DFT results

[r²SCAN] Ag5La4Zn (Amm2, #38): E_f = -0.29 eV per atom
[HSE] MnCN2 (manganese carbodiimide) (P63/mmc, #194), lattice parameters set to CoCN2 values: total magnetic moment per atom = 1.25 μB per atom